Computed values

At the HSE06+D3(BJ) level, a Bi_{Mo} center in MoTiW2S8 (P3m1) (site fraction 1/4) shows a mean density of states in a window of roughly ±0.4 eV centred on E<sub>F</sub> of 0.167 states/eV per atom.
At the LAK level, ordered Sr<sub>0.5</sub>Ca<sub>0.5</sub>RuGe (P4mm) shows a mean density of states in a window of roughly ±0.4 eV centred on E<sub>F</sub> of 0.383 states/eV per atom.
According to LAK, Zr<sub>4</sub>As<sub>3</sub> (I-43d) has a mean density of states in a window of roughly ±0.4 eV centred on E<sub>F</sub> of 0.590 states/eV per atom.
At the DFT (r2SCAN) level, the B<sub>N</sub> defect (site 1 of 5) in Nb<sub>4</sub>Ti<sub>2</sub>CN<sub>5</sub> (P1) (substituted fraction x = 1/15) shows a mean density of states in a window of roughly ±0.4 eV centred on E<sub>F</sub> of 0.398 states/eV per atom.
At the rVV10 level, the Bi<sub>Ta</sub> defect in VWTa<sub>2</sub>S<sub>8</sub> (P-6m2) (substituted fraction x = 1/6) shows a mean density of states in a window of roughly ±0.4 eV centred on E<sub>F</sub> of 0.400 states/eV per atom, a spin polarisation near the Fermi level of -13.86 % and a largest local spin magnetic moment μ<sub>spin</sub> of 0.860 μ_B.
According to DFT-PBEsol, In substituting for Mg in MgRhPdZn (F-43m) (1 in 8) (remark: doubtful) has a mean density of states in a window of roughly ±0.4 eV centred on E<sub>F</sub> of 0.255 states/eV per atom.
At the r2SCAN+SOC level, the neutral Hf<sub>i</sub> defect in Rh<sub>4</sub>HfLa<sub>2</sub>Ge<sub>3</sub> (P-4m2) (cell size N<sub>atoms</sub> = 30) shows a mean density of states in a window of roughly ±0.4 eV centred on E<sub>F</sub> of 0.552 states/eV per atom.
At the SCAN+rVV10 level, the neutral Vac<sub>Ru</sub> defect (next to 4 Al, 3 Ta and 1 Ti) in Al<sub>3</sub>Ru<sub>6</sub>TaTi<sub>2</sub> (P-3m1) (cell size N<sub>atoms</sub> = 36) shows a mean density of states in a window of roughly ±0.4 eV centred on E<sub>F</sub> of 0.599 states/eV per atom.
At the r2SCAN+SOC level, the neutral Vac<sub>Sn</sub> defect (site 3 of 3) in Sn<sub>4</sub>Zn<sub>3</sub>AgBa<sub>2</sub> (P-4m2) (cell size N<sub>atoms</sub> = 30) shows a mean density of states in a window of roughly ±0.4 eV centred on E<sub>F</sub> of 0.369 states/eV per atom.
According to hybrid DFT (HSE06), the Hf<sub>La</sub> defect (8-fold site) in CuLa<sub>4</sub>O<sub>7</sub> (C2/m) (Hf doping level: 8.33%) has a mean density of states in a window of roughly ±0.4 eV centred on E<sub>F</sub> of 0.034 states/eV per atom.
According to WC, CsCl-type osmium monosilicide has a mean density of states in a window of roughly ±0.4 eV centred on E<sub>F</sub> of 0.159 states/eV per atom.
At the HSE03 level, the Cl<sub>B</sub> defect in dinickel boride (Ni<sub>2</sub>B) (I4/mcm) (substituted fraction x = 1/8) shows a mean density of states in a window of roughly ±0.4 eV centred on E<sub>F</sub> of 0.349 states/eV per atom.
At the revTPSS level, the Sn<sub>S</sub> defect in 2H-tantalum(IV) sulfide (P6<sub>3</sub>/mmc) (substituted fraction x = 1/16) (remark: doubtful: the average over energy may be far from the value at the Fermi level itself, and can even change the other way) shows a mean density of states in a window of roughly ±0.4 eV centred on E<sub>F</sub> of 0.484 states/eV per atom.
According to hybrid DFT (HSE06), Rh substituting for Co (next to 4 Co and 8 Fe) in Fe4Co3Pd (I4/mmm) (1 in 12) has a mean density of states in a window of roughly ±0.4 eV centred on E<sub>F</sub> of 0.267 states/eV per atom, a spin polarisation near the Fermi level of -18.37 %, a net spin magnetization integrated over the cell of 73.95 μ_B and a largest local spin magnetic moment μ<sub>spin</sub> of 3.400 μ_B.
At the hybrid DFT (HSE06) level, Sn<sub>3</sub>Mg<sub>6</sub>Sr<sub>2</sub> (P31m) shows a mean density of states in a window of roughly ±0.4 eV centred on E<sub>F</sub> of 0.269 states/eV per atom.
At the DFT-PBEsol level, the Nb<sub>Ta</sub> defect (next to 8 Co and 4 Ru) in Co<sub>3</sub>Ru<sub>3</sub>Ta<sub>2</sub> (P-4m2) (substituted fraction x = 1/8) shows a mean density of states in a window of roughly ±0.4 eV centred on E<sub>F</sub> of 1.103 states/eV per atom.